DFT results

ScCo2NiC [P4/mmm], neutral Co-on-Sc antisite, 30-atom cell / DFT-HSE06 / N(E) within ~0.4 eV of EF 0.159 states/eV per atom / electron spin polarization in an energy window around EF -21.61 % / net spin magnetic moment per cell 24.45 Bohr magnetons / maximum site-projected spin moment 2.348 Bohr magnetons
Au5CuBi4 [I4], (110)-oriented surface, 6.1 Å thin film / DFT-r2SCAN (remark: doubtful) / surface energy 0.39 J m⁻²
Mo3ReSe8 [Imm2], P substituting for Se (P_Se) (site 4 of 4), on 1 of 16 sublattice sites / rVV10 / N(E) within ~0.4 eV of EF 0.237 states/eV per atom
AsP5, neutral P-on-As antisite defect (P_As) in a sheet, As-rich environment, 30 atoms per supercell / DFT-r2SCAN / formation energy E_f -0.22 eV